Calculated properties

[r²SCAN+rVV10] triclinic C₁₅H₁₃N₃O₂ (P1̄): calculated minimum direct energy gap = 3.22 eV
[r²SCAN+rVV10] monoclinic C₁₆H₁₄N₂O (P2₁/m): main component Vzz of the EFG tensor at O = -14.7 ×10²¹ V/m², ηQ(O) = 0.07, modulus of the oxygen nuclear quadrupole coupling e²Qq/h = 9.09 MHz, highest nuclear quadrupole resonance frequency of oxygen = 2.72 MHz